Simulation summary

monoclinic ZrO2 in P21/c, Tc on Zr's site, charge +3; r2SCAN meta-GGA; Bader charge of O (mean over 2 atoms 1.8 Å from the defect's centre): -0.95 e; Bader charge of O (mean over 2 atoms 1.9 Å from the defect's centre): -1.08 e; Bader charge of O (one atom 2.0 Å from the defect's centre): -1.13 e; Bader charge of O (one atom 2.2 Å from the defect's centre): -1.23 e; Bader charge of O (one atom 2.3 Å from the defect's centre): -1.27 e; Bader charge of Zr (one atom 3.4 Å from the defect's centre): 2.67 e
rutile germanium oxide in P42/mnm, No. 136, Ru substituting for Ge (Ru_Ge), charge +1, spin 3/2, about D2h symmetry, nucleus: O with 3 Ge at 1.88 to 1.91 Å, 3.92 Å from the atom with the most spin, mean of 8 alike; HSE06 hybrid DFT; principal ¹⁷O hyperfine value (smallest in size): -0.07 MHz; principal ¹⁷O hyperfine value (middle in size): -0.11 MHz; principal ¹⁷O hyperfine value (largest in size): -1.22 MHz; core-polarization part of the isotropic ¹⁷O hyperfine coupling: 0.18 MHz
pristine cobalt (0001) substrate, Cl atom (in Cl2Mo; bonded to Mo, and to Co of the surface; one of 2 alike) of the adsorbed product of the step MoCl3* → MoCl2* + Cl* (earlier: MoCl5 dissociates at its bond to Cl, then the fragment gives Cl to the face), surface coverage 1.19 nm⁻²; r2SCAN ΔSCF on r2SCAN+rVV10 geometries (remark: its lab check passed, but had no case like this; the product may have lower forms); core-level Cl 2p3/2 binding energy (from the Fermi level, calibrated to one measured line): 198.59 eV
elemental silicon (Si), Te–vacancy pair (Va_Si–Te_Si), charge 0, spin 1, about C3v symmetry, nucleus: Si with 4 Si at 2.36 to 2.37 Å, 3.97 Å from the atom with the most spin, mean of 6 alike; PBEsol on HSE06 geometries (remark: the ground state is unsure; the isotropic part lacks core polarization); isotropic ²⁹Si hyperfine coupling a: -8.83 MHz; axial ²⁹Si hyperfine coupling b (A∥ = a + 2b): -1.92 MHz
an extra Mg atom in amorphous W50Si20N30, relaxed from the largest voids, mean over sites; PBEsol on r2SCAN geometries (remark: not checked against measurements; a learned potential made the glass; the glass settled further at some sites); solution energy (against bulk Mg): -0.28 eV
amorphous Ga2O3, O atom (bonded to 3 Ga at 1.83 to 1.94 Å), defect-free quenched configuration #6; LAK on r2SCAN geometries (remark: such values missed their lab check; a learned potential made the glass); quadrupole coupling C_Q of ¹⁷O: 5.21 MHz
α-cristobalite SiO2(101) surface with 4.9 single silanol groups per nm², band of the antisymmetric C-H stretch of CH3 bonded to C (8 modes per cell) at the reacting site after the step O-SiMe3* + [AlMe2(OiPr)]2 → O-Al2Me3(OiPr)2* + SiMe4 (earlier: SiMe3(NMe2) binds at O-H and loses NMe2 as HNMe2), supercell cross-section 1.6 nm²; GGA-PBEsol (remark: not checked against measurements; the product may have lower forms); infrared intensity (per cell, field normal to the surface): 15 km/mol
a-In-Zn-O (cation ratio In:Zn = 1:2), O vacancy with one H 2.4 Å away (charge 0; as H on metal; the missing O was bonded to 2 In and 1 Zn; the metals nearest to the vacant site are In at 1.8 Å, Zn at 1.8 Å, In at 2.4 Å, In at 3.1 Å and Zn at 3.7 Å); HSE06 on r2SCAN geometries (remark: not checked against measurements; a learned potential made the glass; this form is never the stable one in HSE06); standard deviation of the whole ESR pattern from In, Ga and H hyperfine splittings: 313.2 mT; standard deviation of the whole ESR pattern from In, Ga and H hyperfine splittings (without the nucleus that adds most): 7.0 mT; participation ratio of the spin (as a share of a cell of about 160 atoms): 0.048
V_N near the Si3N4/GaN interface on the polar faces of GaN, a-Si3N4/GaN(000-1) N-face, interface 2, 3.7 Å into the a-Si3N4, site bonded to 3 Si; HSE06 hybrid DFT (remark: one site in one model; includes a wider rearrangement of the stack; not converged with the cell's size; this method missed its lab check; includes rebonding); vertical level above valence band of GaN (charge +2 to +1): 2.72 eV; relaxation energy after the vertical transition (charge +2 to +1): 1.61 eV; mass-weighted displacement ΔQ between the charge states (+2/+1): 14.6 amu^½ Å
Ir in Fm-3m, cleavage through a sheet of P on Ir sites in the (111) plane, 3.91 P per nm² or 1 per 4 primitive cells of the plane, neutral cell, cut between atomic planes 2.22 Å apart; PBEsol on rescaled r2SCAN geometries (remark: not checked against measurements); relaxed work of separation (both faces together): 4.48 J/m²
bare Ru(0001), band of the bend of SiH bonded to three Ru (mixed with the antisymmetric stretch of H bonded to Ru and Si; symmetric stretch of H bonded to Ru and Si; the highest in wavenumber of 3 such; one mode per cell) at the reacting site before the step Cl* + SiH3* → SiH3Cl (earlier: SiH3Cl dissociates at its bond to Cl), 1.0 nm² cell; r2SCAN+rVV10 (remark: such values missed their lab check in r2SCAN+rVV10); harmonic wavenumber: 728 cm-1; harmonic wavenumber with D in place of H: 526 cm-1
moly disilicide (MoSi2) in I4/mmm, No. 139, (001) cleavage through a layer of substitutional Si on Mo sites, C11b-type, Si areal density 2.44 nm⁻² (1 in 4 primitive plane cells), uncharged cell, cleavage between planes spaced 1.33 Å, Si exposed on both faces; r2SCAN meta-GGA (remark: not checked against measurements); change in the relaxed work of separation per Si atom (its segregation energy from the crystal to the new surface, negative if it embrittles): -2.93 eV; relative change in the relaxed work of separation (from the pure crystal's): -23.2 %; relaxed work of separation (both faces together): 3.78 J/m²
Si–O scission (cluster: Si(CH3)F2-OSiH3, model for: low-k SiCOH, etchant: aq. F⁻), 3 added explicit waters, c(etchant) = 1 mol/L, along the associative path; LC-ωPBE-D3(BJ)/SMD//B3LYP-D4 (remark: this method missed its lab check; no saddle was found, so a constrained structure stands in for it); Gibbs energy of the second transition state relative to the separated reactants (Si-O breaks, 25 °C): 85.3 kJ/mol
indium gallium zinc oxide (InGaZnO4) in P2/m, No. 10, Zn-Hf pair (Zn_Ga–Hf_In), Ga and Zn ordered in rows, charge +1, spin 1/2, on the In site with 6 O at a mean 2.19 Å, about Cs symmetry, nucleus: In with 6 O at 2.15 to 2.25 Å, 3.14 Å from the atom with the most spin; DD-PBE0 on HSE06 geometries (remark: the isotropic part lacks core polarization); isotropic ¹¹⁵In hyperfine coupling a: -12.5 MHz; axial ¹¹⁵In hyperfine coupling b (A∥ = a + 2b): -0.43 MHz
Al(CH3)2Cl/D0_23-ZrAl3(110) (Al-terminated); optB88-vdW//rev-vdW-DF2 (remark: the same calculation in rev-vdW-DF2 missed its lab check on binding energies; some starts fell apart, so it may be short-lived); harmonic free energy of adsorption at 10 Pa (200 °C): -0.05 eV; harmonic free energy of adsorption at 10 Pa (300 °C): 0.22 eV; harmonic free energy of adsorption at 10 Pa (400 °C): 0.50 eV
shorted MIM capacitor with a wurtzite AlN(0001) dielectric and Pt(111) electrodes, 8 cation planes thick, fcc Pt strained to fit the film, abrupt single-domain model, with 2/3 N added for each outermost cation at its top interface, polarized away from the top interface, planes counted from the interface that the polarization points away from; r2SCAN+rVV10 (remark: not checked against measurements; an electrode reconstructed); mean cation Bader charge in cation plane 7: 2.40 e; mean cation Bader charge in cation plane 8: 2.35 e
pristine molybdenum (100) surface, recoil ejection of Mo from the surface, outermost Mo, 9-fold Mo-Mo bonded to the surface, knocked at 25° to the outward normal with a random open azimuth, 8.699 eV recoil, single trajectory, 0.79 nm² slab cell, 0 K; r2SCAN molecular dynamics; greatest force pulling the Mo back: 3.56 eV/Å; rise of the Mo at the greatest force: 0.52 Å; angle of its flight from the normal (as the Mo comes clear): 70 degrees; kinetic energy of its lateral motion (as the Mo comes clear): 1.92 eV; kinetic energy of the slab (as the Mo comes clear): 0.23 eV; largest displacement in the slab (as the Mo comes clear): 0.44 Å
titanium monocarbide (TiC) in Fm-3m, No. 225, vacancy-mediated migration of Sn, substitutional on the C site, paired with V_C; r2SCAN meta-GGA (remark: not checked against measurements; activation energies built on it missed their lab check); migration barrier (in all three dimensions): 2.87 eV; top of the highest hop in which the guest moves (above the lowest guest-vacancy pair): 1.48 eV
bare RuAl(110), ordered monolayer of the carboxylic acid C12H24O2 (R-COOH → RCOO* + ½ H2, R = undecyl); optB88-vdW on rev-vdW-DF2 geometries (remark: this kind of calculation missed its lab check; r2SCAN+rVV10's magnetism here may be an artefact); packing density with the lowest energy per molecule (out of 3.19, 3.99 and 5.32): 5.32 molecules/nm²
fragmentation of surface-bound SiH3SiH2 into surface-bound SiH3 and SiH2 on silicon-terminated Mo3Si(110) with 14.8 predeposited silicon atoms per square nanometer, cell cross-section 1.35 nm^2; rev-vdW-DF2 (remark: this method missed its lab check on clean surfaces' barriers; the surface itself rearranges; an adsorbed state may be short-lived; the layer has a lower arrangement that the search missed); reverse activation barrier from the separately adsorbed products: 1.49 eV
wurtzite GaN co-doped with Sr (4.17% of cation sites) and Ge (4.17% of cation sites), no applied stress, one SQS realization with cell contents Ga44Sr2Ge2N48, uniformly poled (one domain); HSE06 hybrid DFT (remark: not checked against measurements); piezoelectric constant e33: 0.75 C/m²; piezoelectric constant e31: -0.38 C/m²; piezoelectric constant e15: -0.31 C/m²; piezoelectric constant e31,f of a clamped film: -0.59 C/m²
monoclinic HfO2 in P21/c, Ba on Hf's site next to interstitial Li, charge 0, spin 1/2, about C1 symmetry, nucleus: Hf with 7 O at 2.00 to 2.35 Å, 2.13 Å from the atom with the most spin; HSE06 hybrid DFT (remark: this charge is never the stable one); net spin on the atom (in its Voronoi cell): -0.003 electrons; net d spin on the atom (in its PAW sphere): -0.003 electrons
Pd2Al3 in P-3m1, O at a vacancy of Pd near Pd on Al's site, replacing one 1a Al atom; PBEsol + defect scattering theory (remark: not checked against measurements; less reliable, as a host atom has left its site; probably only metastable against splitting into two defects); residual resistivity in the dilute limit (averaged over directions): 35.4 μΩ cm per at.%
amorphous 1:2:1 indium-gallium-zinc oxide, O atom (bonded to 2 In and 1 Ga at 1.83 to 2.16 Å), defect-free quenched configuration #7; LAK on r2SCAN geometries (remark: such values missed their lab check; a learned potential made the glass); quadrupole coupling C_Q of ¹⁷O: 5.18 MHz